cubic MgPo [F-43m, no. 216]
functional: r²SCAN
bulk modulus: 32 GPa

hexagonal PbZr3C2 [P6_3/mmc, no. 194], nonmagnetic calculation
functional: r²SCAN
bulk modulus: 148 GPa

monoclinic V5MnN3 [Cm, no. 8]
functional: r²SCAN
bulk modulus: 239 GPa

tetragonal TcMo2B2 [P4/mbm, no. 127]
functional: r²SCAN
bulk modulus: 327 GPa